Cl4MgTl2(001) (#12), t_film = 15.1 Å; HISS; ionization potential 7.16 eV
Se2Te (#166), sheet, 1 ML; rVV10; ionization potential 5.78 eV